Task: estimate the r²SCAN+rVV10 result for the reaction Si-N + H2O → Si-OH + H-N of one molecule with one Si-N bond in amorphous Si2N2O (at one 1.75 Å bond picked as typical, with the attacked Si bonded to 4 N, and the leaving N to 3 Si at angles of 90° and 151° to the bond) (remark: this method missed its lab check on reaction energies; a learned potential made the glass).
Answer: reaction free energy (25 °C, 1 bar of each gas) 1.39 eV, reaction free energy (400 °C, 1 bar of each gas) 2.04 eV and reaction free energy (900 °C, 1 bar of each gas) 2.87 eV

Task: estimate the ωB97M-V//ωB97X-D3(BJ) result for gaseous NbO(NH2)2 (name: diamidooxoniobium).
Answer: Nb 4d AO contribution to the ionized MO (vertical ionization) 66 %, Nb 5s AO contribution to the ionized MO (vertical ionization) 24 %, residual weight of the vertically ionized orbital after projecting out the occupied free-atom shells 4 % and RMS radius of the vertically ionized orbital 1.5 Å

Task: estimate the r2SCAN result for an In atom (bonded to 6 O; 3.81 Å from the defect) at an O vacancy (charge 0; the missing O was bonded to 2 In, 1 Ga and 1 Zn; nearest metals Ga at 1.3 Å, In at 2.0 Å, In at 2.4 Å, Zn at 2.5 Å and In at 3.5 Å) in amorphous mixed oxide of indium, gallium and zinc in the atomic proportions 4:1:1 (remark: such values missed their lab check, which had only other elements; a learned potential made the glass).
Answer: ¹¹⁵In NMR quadrupolar coupling parameter C_Q 250 MHz and ηQ 0.86

Q: What does r2SCAN give for P on Mg's site in rutile MgF2 (space group P42/mnm)?
A: The nearest-neighbor P-F distance (charge state -1) is 2.07 Å, the P displacement from the ideal lattice site, charge state -1 is 0.03 Å, the nearest-neighbor P-F distance (charge state -2) is 1.69 Å, the P displacement from the ideal lattice site, charge state -2 is 1.26 Å, the nearest-neighbor P-F distance (charge state -3) is 1.82 Å and the P displacement from the ideal lattice site, charge state -3 is 1.37 Å.

Task: estimate the HSE06 result for a H interstitial defect (H_i) in ordered Hf0.5Zr0.5O2 (space group Pc) (polar orthorhombic phase, Hf and Zr in alternate (001) planes, charge 0, spin 1/2, about C1 symmetry, nucleus: H with 1 O at 1.01 Å, 2 Hf at 2.41 to 2.43 Å and 1 Zr at 2.56 Å, part of the defect, 2.56 Å from the atom with the most spin) (remark: this charge is never the stable one).
Answer: ¹H Fermi contact coupling 17.6 MHz, axial component b of the ¹H hyperfine tensor (with A∥ = a + 2b) 18.3 MHz, Voronoi atomic spin population ρ 0.210 electrons, local s-channel spin population (PAW-sphere projection) 0.006 electrons and integrated p spin density inside the atomic PAW sphere 0.013 electrons

Q: What does rev-vdW-DF2 give for a supported Ag_5 cluster on bare MgO(100) (unreacted with the surface) (remark: the same calculation in r2SCAN+rVV10 missed its lab check)?
A: The energy of the heaped or upright form less the flat-lying form is 0.02 eV.

Q: What does PBE0-D3(BJ)//ωB97X-D3(BJ) give for the gas-phase electron-impact dissociative ionization e + Sn(O)H → SnO⁺ + H + 2e (remark: not checked against measurements)?
A: The thermodynamic energy threshold E_thr at 0 K is 10.30 eV.

Q: What does LAK on r²SCAN geometries give for an H atom (neighbours Ga at 1.90 Å (which has 5 O); nearest O at 2.36 and 2.55 Å) with the most spin in its sphere at interstitial H (charge 0; as H on metal; nearest metals Ga at 1.9 Å, Zn at 2.6 Å, Ga at 2.7 Å, Ga at 2.8 Å and In at 2.9 Å) in amorphous mixed oxide of indium, gallium and zinc in the atomic proportions 2:1:1 (remark: a learned potential made the glass; this form is never the stable one in HSE06)?
A: The isotropic hyperfine constant A_iso of ¹H is 1115 MHz, the A_min(¹H) (hyperfine principal value of smallest magnitude) is 1110 MHz, the principal value of A(¹H) with the second-largest magnitude is 1114 MHz and the ¹H hyperfine interaction along the principal axis of strongest coupling is 1121 MHz.

Q: What does r2SCAN give for a La-on-Hf substitution (La_Hf) in monoclinic HfO2 (space group P21/c) (in its lowest form at each charge) (remark: not checked against measurements)?
A: The charge-state -1 relaxation volume, Fermi level pinned to the valence band edge is 14.6 Å³, the charge-state -1 relaxation volume, Fermi level pinned to the conduction band edge is 13.7 Å³, the sensitivity of the defect formation energy to biaxial tensile strain in the (001) plane, charge state -1, electron chemical potential at the VBM is -287 meV/% and the formation energy change per unit tensile strain under [100] uniaxial stress, q = -1, EF at the valence band maximum is -118 meV/%.

Q: What does LDA give for layered hexagonal (held flat) Ga0.75Sc0.25N with Al on 33.3% of the cation sites (stress-free, one quasi-random Ga20Al16Sc12N48 cell) (remark: not checked against measurements)?
A: The relative energy with respect to the wurtzite phase is 179.5 meV per formula unit.

Task: estimate the rev-vdW-DF2//r²SCAN+rVV10 result for CoCp(CO)2 adsorbed on amorphous SiO2 with 4.1 Si-CH3 per nm² (coverage 0.69 per nm², intact) (remark: not checked against measurements; one small patch, and a learned potential made the glass).
Answer: electronic adsorption energy ΔE_ads, exothermic negative -0.55 eV

Task: estimate the r²SCAN+rVV10 result for rocksalt-structured GaN with substitutional Sc at a cation fraction of 25% (stress-free, one quasi-random Ga36Sc12N48 cell).
Answer: average Bader charge of Ga 1.72 e, average Bader charge of Sc 1.92 e and average Bader charge of N -1.77 e

Task: estimate the r²SCAN+rVV10 result for the reaction Si-C + HF → Si-F + H-C of one molecule with one Si-C bond in hydrogenated amorphous silicon carbonitride (SiCN:H) with 21% H (modelled as Si46N32C26H28) (at one 1.91 Å bond picked as typical, with the attacked Si bonded to 2 N and 2 C, and the leaving C to 4 Si at angles of 98°, 118° and 137° to the bond) (remark: not checked against measurements; the glass is a bond-switching model; this glass's gap and easiest reactions may be those of defects).
Answer: pre-reactive complex energy relative to the separated reactants (free molecule and empty glass) 0.20 eV

Q: What does HSE06 on r²SCAN geometries give for an O atom (bonded to 3 Ga; 3.59 Å from the defect) at interstitial H (charge -1; as H on metal; nearest metals Ga at 1.6 Å, In at 2.5 Å, Ga at 3.0 Å, Ga at 3.2 Å and Ga at 3.5 Å) in amorphous InGaO_x (In/Ga = 1/5) (remark: such values missed their lab check; a learned potential made the glass; usually not the lowest form at this charge)?
A: The NQCC C_Q for ¹⁷O is 5.30 MHz.

Task: estimate the LAK on r²SCAN geometries result for InGaZnO4 (R3m) containing 3.1×10²¹ cm⁻³ of Ta_In defects (25% of In sites) (crystal with Ga and Zn in separate layers, periodic array of neutral dopants, at the undoped r2SCAN lattice, no spin-orbit coupling) (remark: not checked against measurements).
Answer: net magnetisation per impurity atom 0.95 μB, on-site magnetic moment of tantalum 0.70 μB and magnetic moment on the atoms neighboring Ta -0.01 μB

Task: estimate the ωB97X-D3(BJ) result for gaseous MnBr (name: manganese monobromide).
Answer: interatomic distance d(Mn-Br) 2.385 Å

Task: estimate the ωB97X-D3(BJ) result for gaseous SiCl3(OAc)⁻ (doublet, anion of: (acetato)trichlorosilane).
Answer: shortest distance from the central silicon atom to a ligand chlorine atom 2.107 Å, longest center-to-ligand Si–Cl distance 2.169 Å, shortest distance from the central silicon atom to a ligand oxygen atom 1.705 Å, longest center-to-ligand Si–O distance 1.781 Å, minimum Cl-Si-Cl angle 93 degrees and largest chlorine–silicon–chlorine bond angle 110 degrees

Q: What does r²SCAN-D4//ωB97X-D3(BJ) give for the gas-phase electron-impact dissociative ionization WF4Cl2 + e⁻ → Cl⁺ + WF4Cl + 2e⁻ (remark: not checked against measurements)?
A: The thermodynamic energy threshold E_thr at 0 K is 16.36 eV.

Task: estimate the r²SCAN on HSE06 geometries result for a vacancy of Ge in α-quartz GeO2 (space group P3121) (charge -3, spin 1/2, about C1 symmetry, nucleus: O with 2 Ge at 1.73 to 1.89 Å, part of the defect, 3.89 Å from the atom with the most spin) (remark: this charge is never the stable one).
Answer: ¹⁷O quadrupolar coupling constant CQ -6.04 MHz and Voronoi atomic spin population ρ 0.000 electrons

Q: What does r²SCAN+rVV10 give for one CO molecule in amorphous phase of Si4O5N2 (at one cell's bottleneck, in a ring of 6 Si, 3 N and 3 O atoms, centred 2.05 Å from the nearest atom of the undisturbed glass, closest contact O to O 2.47 Å, at the transition state) (remark: a learned potential made the glass; for the intact gas, which may also react with the glass)?
A: The highest harmonic vibrational wavenumber of the guest in the rigid glass is 2140 1/cm, the 2nd highest harmonic frequency from the guest-only partial Hessian is 300 1/cm, the ω_harm of the guest (3rd highest mode, fixed host) is 290 1/cm, the rigid-host harmonic frequency ω of guest mode 4 (in descending order of frequency) is 260 1/cm and the rigid-host harmonic frequency ω of guest mode 5 (in descending order of frequency) is 250 1/cm.

Q: What does ωB97M-V//ωB97X-D3(BJ) give for the gas-phase dissociation MnMe(CO)3⁺ → MnMe(CO)2⁺ + CO (remark: not checked against measurements; far from the other functionals; a ground state's spin is unsure)?
A: The reaction energy for dissociation at 0 K is 0.59 eV.

Task: estimate the transition-state theory on HSE06-D3(BJ)//r²SCAN+rVV10 with a ωB97M-V cluster correction result for the etch step Cl2(g) → Cl (held as an anion, near the surface but with no covalent bond to it) + Cl (on the site's own Si and its neighbour Si), with the surface's Si-Si (the named bond) parted (the first reaction of Cl2 near the Si-Si dimer bond of (*Ge)2(*SiCl)SiCl; Ge in place of two of the site's Si neighbours) on (2×1)-reconstructed Si(100) carrying one Cl on every dimer atom (1.18 nm² cell) (remark: r2SCAN+rVV10 missed its lab check on barriers; another bond may react more easily).
Answer: base-10 logarithm of the forward rate per unoccupied site in s⁻¹, from the gas at 1 Torr, 25 °C -12.0, base-10 logarithm of the forward rate per unoccupied site in s⁻¹, from the gas at 1 Torr, 250 °C -5.8, base-10 logarithm of the forward rate per unoccupied site in s⁻¹, from the gas at 1 Torr, 600 °C -2.4, log10 of the rate coefficient in s⁻¹ for crossing the activation barrier from the adsorbed state, 25 °C -5.2 and log10 of the rate coefficient in s⁻¹ for crossing the activation barrier from the adsorbed state, 250 °C 2.0

Task: estimate the HSE06 at r²SCAN's lattice result for a La–H defect pair (La_Zr–H_i) in m-ZrO2 (charge 0, C1 symmetry) (remark: the structure may be metastable in r2SCAN).
Answer: H–O bond length at the defect 0.976 Å and H...O separation between the hydrogen of the defect and the closest acceptor it points towards 1.815 Å

Task: estimate the harmonic transition-state theory on optB88-vdW//rev-vdW-DF2 result for SiF2CH3(ads) → CH3(ads) + SiF2(ads) on IrSi(011) with Si termination, axes b < a < c (remark: the same calculation in rev-vdW-DF2 missed its lab check on barriers).
Answer: log₁₀ of the forward rate constant kf (s⁻¹) at 200 °C 5.5, log₁₀ of the forward rate constant kf (s⁻¹) at 300 °C 6.8, log₁₀ of the forward rate constant kf (s⁻¹) at 400 °C 7.7 and log10 of the reverse reaction rate per site in s⁻¹ at unit coverages and 300 °C 2.0

Task: estimate the transition-state theory on r²SCAN+rVV10 result for the reaction Ru(PhEt)(Et-chd) → Ru(PhEt)* + Et-chd* (Ru(PhEt)(Et-chd) = (1-ethyl-1,4-cyclohexadiene)(ethylbenzene)ruthenium) on bare (110) face of tungsten (1.13 nm² cell, gas at 10 Pa) (remark: this method missed its lab check on sticking probabilities; crowded by its periodic images; from a constrained structure, not a true saddle; the adsorbed molecule has a nearly broken bond; with estimated vibrations).
Answer: log10 of the net turnover frequency in s⁻¹ at 150 °C, neglecting competing reactions 3.8, log10 of the net turnover frequency in s⁻¹ at 250 °C, neglecting competing reactions 4.1, log10 of the net turnover frequency in s⁻¹ at 350 °C, neglecting competing reactions 4.1 and log10 of the net turnover frequency in s⁻¹ at 450 °C, neglecting competing reactions 4.0

Task: estimate the HSE06 ΔSCF on r²SCAN+rVV10 geometries result for a Mg atom (bonded to 5 O of the surface) of the adsorbed product of the step O-H* + O-Mg(C5H5)* → (O)2Mg* + CpH (earlier: MgCp2 binds at O-H and loses Cp as CpH) on amorphous InGaZnO4 with 6.9 OH per nm² (coverage 0.86 per nm²) (remark: its lab check passed, but had no case like this; one small patch, and a learned potential made the glass; the surface is metastable, as it has a lower form; its calibration, in a metal, may not carry over; the product may have lower forms).
Answer: Mg 2p3/2 binding energy (referenced to the vacuum level of the adsorbate-free surface, calibrated to one measured line) 55.33 eV

Task: estimate the ωB97M-V/SMD//B3LYP-D4 result for the first transition state in the aqueous cleavage of the Si-O bond of SiF3-OB(OH)2 (a cluster model of borosilicate glass) by OH⁻ (3 further explicit waters, etchant at 1 mol/L, associative path; at this point: Si-O forms and H transfer).
Answer: Si-O Wiberg bond order (bond to the leaving group) 0.80, IAO charge on the central Si atom 2.10 e, partial charge on the leaving oxygen from intrinsic atomic orbital analysis -0.88 e and Wiberg bond order of the Si–O bond being formed 0.13

Task: estimate the rev-vdW-DF2 result for O* on Rh(111) (the most weakly bound atom of an adsorbed layer of 5.3 O atoms/nm² (3 per cell), with the others left on the surface, most stable site).
Answer: largest O-induced displacement of a host atom (all O atoms in the cell combined) 0.05 Å and host-lattice strain energy per cell due to all O atoms 0.14 eV

Task: estimate the PBEsol on r²SCAN geometries result for the model's 4 Zr atoms bonded to six O in the orthorhombic Hf0.5Zr0.5O2 in a stack of orthorhombic Hf0.5Zr0.5O2 between TiN(111) electrodes with 5.6 more O per nm² (remark: atoms' shifts narrowly missed their lab check; one small model of the interface; the oxide has a head-to-head domain wall; the shift's zero is unsure by a few tenths of an eV).
Answer: mean initial-state Zr 3d binding-energy shift (relative to the mean line 3 to 5.5 Å from the metal in the orthorhombic Hf0.5Zr0.5O2) -0.20 eV, lowest initial-state Zr 3d binding-energy shift (relative to the mean line 3 to 5.5 Å from the metal in the orthorhombic Hf0.5Zr0.5O2) -0.37 eV and highest initial-state Zr 3d binding-energy shift (relative to the mean line 3 to 5.5 Å from the metal in the orthorhombic Hf0.5Zr0.5O2) -0.08 eV

Q: What does r²SCAN with semicore states give for a Zn atom (bonded to 4 O at 1.95 to 2.07 Å) in amorphous InZnO_x (In/Zn = 1/1) (defect-free, quenched sample 2) (remark: such values missed their lab check; a learned potential made the glass; the sign means little, as η is near 1)?
A: The ⁶⁷Zn quadrupole coupling constant (C_Q) is 17.7 MHz.

Task: estimate the ωB97M-V//ωB97X-D3(BJ) result for the gas-phase dissociative electron attachment e⁻ + Pd(allyl)(NH2) → Pd(allyl) + NH2⁻ (remark: not checked against measurements; unsure, as CCSD(T) disagrees).
Answer: thermodynamic energy threshold E_thr at 0 K 2.06 eV

Task: estimate the rev-vdW-DF2 result for the elementary step *MoO2Cl2 → *MoOCl2 + *O on tetragonal-phase MoSi2(110) with mixed Mo/Si termination (remark: this method puts whole depositions too far uphill).
Answer: surface reaction energy ΔE, each adsorbate in its own cell -0.30 eV